First-principles data

Formula & Space group & Method & Volume [Å³ per atom] \\
\hline
Fe$_{2}$Pt$_{3}$Ni$_{3}$ & Pmmm & EAM (force field) & 12.1 \\